Calculated properties

PtHfS4 in P2/m by PBE+D3(BJ) → calculated smallest direct gap 0.917 eV
ordered MnSe0.5Te0.5 in P-6m2 by MACE-MPA-0 (machine-learned potential) (remark: without LO-TO splitting) → highest zone-center phonon frequency 163 cm⁻¹
9R-MnBaO3 by LDA+U (remark: not the ground state) → largest spin moment on one atom 2.954 μB [experiment: MnBaO3 (hexagonal, P63/mmc): ordered moment = 3 μB (for Mn, 1.8 K)]
WTaS2Se2 in Pm by DFT-PBE → density of states within about 0.4 eV of the Fermi level 0.346 states/eV per atom